We ran r2SCAN meta-GGA on Ti2Ta3P3 (P6_3/mcm) and found that its ρ is 10.43 g cm⁻³, its energy relative to the most stable decomposition products is 82 meV per atom, its crystal binding energy relative to isolated atoms is 6.37 eV/atom and its density of states at the Fermi level is 0.50 per eV per atom. We ran r²SCAN+U+rVV10 on Ca4VO5 (R-3m) and found that its maximum local magnetic moment is 2.23 μ_B, its μ_0M_s is 0.00 T and its energetic preference for ferromagnetism over the lowest-lying alternative ordering is -88 meV per magnetic atom. When EuPd2Sb (Fm-3m) is calculated with r2SCAN meta-GGA, the heat of formation is -0.71 eV/atom. We ran r2SCAN meta-GGA on Eu2ON (P4/mmm) and found that its compression modulus is 116 GPa. We ran r²SCAN+rVV10 on Li2SnTeI2 (I4/mmm) and found that its total magnetic moment per atom is 0.00 μB/atom. When copper(I) hydride (F-43m) (no spin) is calculated with r²SCAN+rVV10, the G-modulus is 38 GPa and the E-modulus is 105 GPa. We ran a learned potential, on a structure that the potential relaxed and DFT didn't on HfCo5 (F-43m) and found that its V_MLIP (MLIP-relaxed geometry, not DFT-relaxed) is 12.49 A^3/atom, its energy of formation ΔE_f from a machine-learned interatomic potential at the geometry optimized with that potential rather than DFT is -0.165 eV/atom and its MLIP energy above competing phases (MLIP-relaxed structure, no DFT relaxation) is 30 meV per atom. When Tl4PbTe3 (R-3m) is calculated with r²SCAN+rVV10, the G-modulus is 15 GPa and the E-modulus is 38 GPa. When Cs2PtHg (Fm-3m) is calculated with r²SCAN+rVV10, the G-modulus is 6 GPa and the E-modulus is 17 GPa. We ran r2SCAN meta-GGA on KBiP2O7 (P1) and found that its total magnetic moment per atom is 0.00 μB/atom. When CsCl-type CsI (Pm-3m) is calculated with r2SCAN meta-GGA, the ρ is 4.40 g cm⁻³ and the crystal binding energy relative to isolated atoms is 2.75 eV/atom. In the lab, it shows a density of 4.51 g/cm³ (CsCl type) and a cohesive energy of 2.68 eV per atom. When scandium metaphosphate (R32) is calculated with r2SCAN meta-GGA, the ε_∞ (r2SCAN) is 2.14. When scandium oxyiodide (C2/m) is calculated with HSE06 hybrid DFT, the calculated VBM–CBM gap is 3.09 eV. When FeRuSb2O8 (Imm2) is calculated with r²SCAN+U, the maximum local magnetic moment is 3.97 μ_B, the μ_0M_s is 0.00 T, the absolute value of the spin polarization at E_F is 0.0 % and the energetic preference for ferromagnetism over the lowest-lying alternative ordering is -11.8 meV per magnetic atom. We ran r2SCAN meta-GGA on Na3Pt3Sb2 (R-3m) and found that its average volume per atom is 22.1 A^3/atom. When LiSc2CoSi2 (P-62m) is calculated with PBEsol, quasi-harmonic to first order, the orientationally averaged linear TEC α at room temperature (GGA-PBEsol) is 11.2 ×10⁻⁶ K⁻¹, the mean linear CTE (300–1000 K, PBEsol) is 12.5 ×10⁻⁶ K⁻¹, the PBEsol Grüneisen parameter γ at room temperature is 1.40, the α_a at room temperature (PBEsol) is 12.7 ×10⁻⁶ K⁻¹, the PBEsol linear thermal expansion coefficient along the b axis at room temperature is 12.7 ×10⁻⁶ K⁻¹ and the c-axis coefficient of thermal expansion α_c at room temperature calculated with PBEsol is 8.3 ×10⁻⁶ K⁻¹.